{"formula": "K2AgCuO4", "sg": "Immm", "xc": "r²SCAN", "formation energy from the elements [eV atom⁻¹]": -0.94}
{"formula": "Li2Y4NiO8", "sg": "C2/m", "xc": "r²SCAN+rVV10", "remark": "the magnetic order is undecided", "total magnetic moment per atom [μB per atom]": 0.13}